DFT results

- palladium silicide (Pd2Si) [P-62m], neutral vacancy on the Pd sublattice (V_Pd): optB86b-vdW on r2SCAN geometries (remark: not checked against measurements) formation energy (against bulk Pd) 1.64 eV